When ZnIn2S4 (zinc thioindate) (#7) is calculated with HSE06, the calculated band gap is 2.7 eV. As measured, ZnIn2S4 (phase not stated) has an optical gap of 2.47 eV (powder, direct Tauc plot, sample DI-120 prepared at 120 C, diffuse reflectance).
We ran r2SCAN on BaHgBO3 (#12) and found that its calculated band gap is 2.7 eV.
We ran HSE06 on AgTaS3 (Pmn21) and found that its calculated band gap is 0.5 eV.
We ran HSE06 on CsCaSb (P63/mmc) and found that its calculated band gap is 1.0 eV.
We ran r2SCAN on ZnNi2F6 (P42/mnm) and found that its calculated band gap is 3.4 eV.
We ran HSE06 on NbOCl2 (niobium(IV) oxychloride) (#14) and found that its calculated band gap is 1.7 eV.
We ran r2SCAN+rVV10 on Cd3MnTe4 (#25) and found that its calculated band gap is 1.6 eV.
We ran r2SCAN+rVV10 on Hf2SbS5I (#12) and found that its calculated band gap is 1.1 eV.